According to PBE+D3, CaMgRb2F6 in Fm-3m has an elastic Debye temperature of 404.3 K.

According to DFT-PBEsol, InScZnO4 in R3m, rhombohedral has an elastic Debye temperature of 449.6 K.